* the reaction Al(CH3)F* → Al(CH3)* + F* on Mo(110): rev-vdW-DF2 (remark: this method puts whole depositions too far uphill) ΔEr (each adsorbed species calculated separately) 0.15 eV
* the reaction cyclo[CH2CH2CH2CH2CHCH]* → cyclo[CH2CH2CH2CHCHCH]* + H* on Ru(10-11): optB88-vdW//rev-vdW-DF2 (remark: not checked against measurements) ΔEr (each adsorbed species calculated separately) -0.37 eV
* model SiOCH: methylated a-SiO2, 2.8 Si-CH3 nm⁻², 1.4 OH nm⁻², reaction OH* + pyrrole → NC4H4* + H2O, A = 1.45 nm² per cell: ωB97M-V//r²SCAN+rVV10 (remark: not checked against measurements; one patch of a glass that a learned potential made; the slab may have a lower form) reaction energy from the separated reactants to the adsorbed products -0.04 eV, ΔEr for non-interacting reactants going to non-interacting products 0.32 eV, ΔE_des (gaseous product) 0.36 eV
* CH3CH2CH2CH(a) → CH3CH2CH2C(a) + H(a) on the Si-terminated (111) face of CoSi2: RPBE//rev-vdW-DF2 (remark: not checked against measurements) ΔEr (each adsorbed species calculated separately) 0.65 eV
* the reaction ZnCl2* → ZnCl* + Cl* on Ir(111): RPBE//rev-vdW-DF2 (remark: this method puts whole depositions too far uphill) ΔEr (each adsorbed species calculated separately) -0.34 eV
* reaction Rh(hfac)* + O* → Rh* + CF3C(O)2CHC(CF3)O* on Rh(111), hfac: hexafluoroacetylacetonate: r²SCAN+rVV10//rev-vdW-DF2 (remark: this method puts whole depositions too far uphill; the slab's lower magnetic state isn't used) ΔEr (each adsorbed species calculated separately) 0.90 eV
* bond-breaking step that turns adsorbed CNH2 into adsorbed CNH plus hydrogen adatom on Ni/Si-terminated NiSi(111): r²SCAN+rVV10//rev-vdW-DF2 (remark: not checked against measurements) ΔEr (each adsorbed species calculated separately) -0.28 eV
* otherwise clean Si(001)-2×1, reaction GaCl2* → GaCl* + Cl* (decomposition of an adsorbed fragment; the group's Cl moves to a surface Si atom that is three or more bonds from its site, and its Ga atom bonds to a surface Si atom that is two bonds from its site) at the two atoms of one dimer (Si-GaCl2 and Si-Cl), 2.36 nm² cell: RPBE//r²SCAN+rVV10 (remark: not checked against measurements; the reference surface isn't in its lowest form) E_rxn to the product, at the best site located -0.85 eV